Calculated properties

crystal  system  method  mean outward NN displacement Δr around the defect [Å]  largest host-atom relaxation distance [Å]
C16 Al2Cu  neutral aluminum monovacancy, 24-atom cell  r2SCAN  -0.018  0.117